Simulation summary

We ran r²SCAN on O substituting for N (site 1 of 4) in ScIn7N8 (space group C2/m) (1 in 16) and found that its substitution energy E_sub is -2.24 eV.